## fcc Cu symmetric tilt Σ5 (210)/[001] GB with Zr solute, one solute atom per 0.86 nm²
PBEsol results
remark: the same calculation in r2SCAN missed its lab check
segregation energy from a substitutional site in bulk Cu (negative if bound) (most stable site): -1.08 eV